First-principles data

Q: What does ωB97M-V/SMD//B3LYP-D4 give for the aqueous reaction Si(NH<sub>2</sub>)<sub>2</sub>(OH)-NH<sub>2</sub> + OH⁻ (Si–N scission, SiN_x cluster model) (associative pathway, 3 additional explicit waters, etchant concentration 1 mol/L) (remark: this method missed its lab check)?
A: The ΔG<sub>RC</sub> relative to isolated reactants (T = 25 °C) is 7.8 kJ/mol, the G<sub>rel</sub> of the Si–O bond-forming, H-transfer transition state TS1 (25 °C, zero at separated reactants) is 64.1 kJ/mol, the free energy of intermediate 1 (adduct) at 25 °C with respect to the separated reactants is 31.4 kJ/mol, the G(TS2) − G(separated reactants) for H transfer at 25 °C is 42.6 kJ/mol, the free energy of intermediate 2 (an adduct) with respect to the isolated reactants at 25 °C is 17.0 kJ/mol and the G<sub>rel</sub> of the 3rd TS (Si-N bond-breaking step, T = 25 °C, zero at isolated reactants) is 17.8 kJ/mol.

Q: What does RPBE//rev-vdW-DF2 give for the reaction Al(CH3CH(CH2)CH3)F* → AlF* + CH3CH(CH2)CH3* on Al/Co-terminated CoAl(110)?
A: The transition-state energy relative to the adsorbed reactant is 0.52 eV.

Q: What does PBEsol on r2SCAN geometries give for B on Ga's site at the intrinsic stacking fault on (111) in GaN in F-43m (charge 0) (remark: not checked against measurements)?
A: The E<sub>seg</sub> at the site nearest the fault plane, negative for binding is 0.012 eV and the ΔE<sub>seg</sub> (most favorable site near the fault, negative = segregation favored) is -0.004 eV.

Task: estimate the rev-vdW-DF2 result for the surface reaction CO<sub>2</sub>* → CO* + O* on the Al-terminated γ-TiAl(110) surface.
Answer: r(C···O) of the scissile bond in the transition structure 1.67 angstrom, imaginary frequency of the transition state (magnitude, rigid slab) 218 cm⁻¹, q<sub>Bader</sub>(ads) at the TS -2.59 e and zero-point vibrational energy correction to the forward reaction barrier -0.06 eV

Q: What does harmonic transition-state theory on r2SCAN+rVV10//rev-vdW-DF2 give for CH<sub>2</sub>OH* → CH<sub>2</sub>* + OH* on Ru(0001) (remark: the same calculation in rev-vdW-DF2 missed its lab check on barriers)?
A: The log10 of the forward rate constant in s⁻¹ at 200 °C is 8.0, the log10 of the forward rate constant in s⁻¹ at 300 °C is 9.0, the log10 of the forward rate constant in s⁻¹ at 400 °C is 9.7 and the log10 of the reverse rate constant in s⁻¹ at 300 °C, per site at unit coverages is -1.3.

Task: estimate the DD-PBE0 on HSE06 geometries result for a Co atom occupying a Zn lattice site in zinc oxide (charge 0, spin 3/2, about C3v symmetry, nucleus: Co with 4 O at 1.97 to 1.99 Å, part of the defect and with the most spin) (remark: transition-metal guests' couplings missed their lab check; the orbital term is left out, and may be large).
Answer: isotropic HFC a<sub>iso</sub> for cobalt-59 -145 MHz and anisotropic ⁵⁹Co hyperfine parameter b (A∥ = a + 2b) -3.31 MHz

Q: What does r2SCAN+rVV10 with PBEsol's Born charges and ε∞ give for rutile-phase TiO<sub>2</sub> containing 1 Al in place of Ti and 1 Cl in place of O per 16 formula units (stress-free monoclinic cell (Cm), most stable ordering examined, axes of the rutile prototype with a ≤ b, constant-strain values for one domain at 0 K) (remark: this method missed its lab check; the rutile cell can't hold a distortion that may lower it; a very soft mode makes the permittivity uncertain along one axis; the cell is polar, so this may be a frozen ferroelectric's response; undoped rutile TiO2 comes out much too soft)?
A: The Tr(ε<sub>static</sub>)/3 is 247, the total (electronic + ionic) dielectric constant along a is 96.8, the static ε<sub>r</sub> along b is 96.8 and the static permittivity ε<sub>c</sub> is 550.

Task: estimate the binary-encounter-Bethe (BEB) theory on Hartree-Fock orbitals with an ωB97M-V threshold result for gaseous WO(NH2)2 (name: diamidooxotungsten) (remark: not checked against measurements; Hartree-Fock's electronic state may differ from DFT's).
Answer: σ<sub>max</sub> (total electron-impact ionization) 11.4 Å² and electron impact energy at maximum σ<sub>ion</sub> 78 eV

Q: What does DFT (r2SCAN) give for Pd solute atom at the [001] symmetric tilt Σ5 (310) grain boundary in face-centred cubic Cu (Cu-site substitution at the loosest site, GB area per solute 0.81 nm²) (remark: this method missed its lab check)?
A: The energy of the segregated solute minus that of the solute on a substitutional site in bulk Cu is -0.47 eV.

Q: What does r2SCAN+rVV10 give for a free-standing (112) film of 6 cation layers cut from anatase (I41/amd) TiO2 (with 1 × (O replaced by NH) on each face per 29 Å² cell) (remark: not checked against measurements)?
A: The interlayer separation Δz between cation planes 1 and 2 (plane 1 at the surface, two-face average) is 2.280 angstrom, the interlayer separation Δz between cation planes 2 and 3 (plane 1 at the surface, two-face average) is 2.319 angstrom and the interlayer separation Δz between cation planes 3 and 4 (plane 1 at the surface, two-face average) is 2.316 angstrom.

Task: estimate the detailed balance with unit sticking on rev-vdW-DF2 result for surface-bound (CH<sub>3</sub>)<sub>3</sub>CNH<sub>2</sub> on silicon-terminated tetragonal WSi<sub>2</sub>(112) (remark: this method missed its lab check on binding energies).
Answer: log10(k<sub>des</sub>/s⁻¹) at 200 °C 3.3, log10(k<sub>des</sub>/s⁻¹) at 300 °C 5.7 and log10(k<sub>des</sub>/s⁻¹) at 400 °C 7.3

Task: estimate the rev-vdW-DF2 on r2SCAN+rVV10 geometries result for the reaction Si-Si + HCl → Si-Cl + H-Si of one molecule with one Si-Si bond in amorphous SiC:H dielectric whose H atomic fraction is 42% (represented by Si<sub>40</sub>C<sub>44</sub>H<sub>60</sub>) (at one 2.39 Å bond picked as typical, with the attacked Si bonded to 2 C and 2 Si, and the leaving Si to 1 H, 2 C and 1 Si at angles of 98°, 116° and 116° to the bond) (remark: the same calculation in r2SCAN+rVV10 missed its lab check on reaction energies; the glass is a bond-switching model).
Answer: reaction energy relative to the gas-phase molecule and the pristine glass (negative = exothermic) -0.48 eV